{"formula": "PbAl2HfO6", "sg": "P4/mmm", "xc": "PBE", "VRH shear modulus G [GPa]": 118.9, "Young's modulus E in the Hill approximation [GPa]": 296.1, "elastic stiffness constant C11 [GPa]": 331.8, "elastic stiffness constant C12 [GPa]": 153.8, "elastic stiffness constant C13 [GPa]": 114.8}
{"formula": "Hf3CrN4", "sg": "Pm-3m, cubic", "case": "keeping the Hf3TiN4 lattice", "xc": "SevenNet-l3i5 (machine-learned potential)", "VRH shear modulus G [GPa]": 93.95, "Young's modulus E in the Hill approximation [GPa]": 248.4, "elastic stiffness constant C11 [GPa]": 421.2, "elastic stiffness constant C12 [GPa]": 138.0, "elastic stiffness constant C44 [GPa]": 70.97, "Poisson's ratio (Voigt–Reuss–Hill average)": 0.322}